Calculations on ordered Hf$_{0.5}$Zr$_{0.5}$Br$_{4}$ (space group P2, monoclinic) with DFT-LDA (remark: doubtful: it includes the strain energy of another functional's geometry) yield an excess enthalpy over a mechanical mixture of P2/c ZrBr$_{4}$ and P2/c HfBr$_{4}$ of -0.072 meV/atom.